Calculated properties

We ran GGA-PBEsol on Fe4Co6NiPd5 in P-1 and found that its unit cell dimension a is 5.153 angstrom, its b-axis length is 5.153 angstrom, its lattice parameter c is 8.521 angstrom, its ρ is 10.01 g/cm^3 and its average nearest-neighbour interatomic distance is 2.519 angstrom.

We ran GGA-PBEsol on intermetallic Cr3Ir13 in Amm2, #38 (remark: doubtful) and found that its DOS within ~0.4 eV of EF is 0.953 states/eV per atom and its spin polarization near the Fermi level is 0.13 %.

We ran HSE06 hybrid DFT on Ti2WHf3 in P4/mmm and found that its formation energy per atom is 0.2 eV/atom.

When Pb3STe2 in P3m1, #156 is calculated with GGA-PBEsol, the formation energy per atom is -0.3 eV/atom.